DFT results

Within r²SCAN + dilute-defect thermodynamics, a native vanadium interstitial in vanadium silicide (VSi<sub>2</sub>) (space group P6<sub>2</sub>22) (remark: not checked against measurements; a host atom left its site as it relaxed; may not be converged with the cell's size) is found to have a low-temperature effective formation energy at exact stoichiometry of 5.87 eV.
Off-center Si_La in lanthanum silicide (LaSi<sub>2</sub>) (space group I4<sub>1</sub>/amd) was studied in r²SCAN + dilute-defect thermodynamics (remark: not checked against measurements), where its low-temperature effective formation energy at exact stoichiometry equals 1.52 eV.
Within r²SCAN + dilute-defect thermodynamics, Zr on Al's site in Al3Zr (space group I4/mmm) (the 4d Al site, D023 structure) (remark: not checked against measurements) is found to have a low-temperature effective formation energy at exact stoichiometry of 2.03 eV.
Within r²SCAN + dilute-defect thermodynamics, Rh vacancy in RhSi (space group Pnma) (remark: not checked against measurements) is found to have a low-temperature effective formation energy at exact stoichiometry of 2.15 eV.
Antisite Cu on the Al sublattice in intermetallic Cu<sub>2</sub>Al<sub>3</sub> (space group P-3m1) (Al site, Wyckoff position 2d) was studied in PBEsol + dilute-defect thermodynamics (remark: not checked against measurements), where its low-temperature effective formation energy at exact stoichiometry equals 0.25 eV.
Si on Ni's site in Ni2Si (space group Pnma) (the 4c Ni site whose nearest neighbor is Si at 2.32 Å) was studied in PBEsol + dilute-defect thermodynamics (remark: not checked against measurements), where its low-temperature effective formation energy at exact stoichiometry equals 2.34 eV.
Within RPBE + dilute-defect thermodynamics, a vacant Al site in intermetallic Al<sub>2</sub>Ti (space group Cmmm) (the Al 4j position (a < b)) (remark: not checked against measurements) is found to have a low-temperature effective formation energy at exact stoichiometry of 2.08 eV.
Within RPBE + dilute-defect thermodynamics, a vacant Al site in intermetallic Os<sub>2</sub>Al<sub>3</sub> (space group I4/mmm) (Al 4e site) (remark: not checked against measurements) is found to have a low-temperature effective formation energy at exact stoichiometry of 2.19 eV.